* Al$_2$I$_6$Sn in R3, No. 146: PBEsol+D3(BJ) atomic volume 35.7 A^3/atom